{"formula": "ordered PdGe0.5Si0.5", "sg": "Pmn21", "xc": "r2SCAN meta-GGA", "density of states within about 0.2 eV of the Fermi energy [states/eV per atom]": 0.288}
{"formula": "Na2PbSnO4", "sg": "P-6m2", "xc": "PBE+D3(BJ)", "density of states within about 0.2 eV of the Fermi energy [states/eV per atom]": 0.087}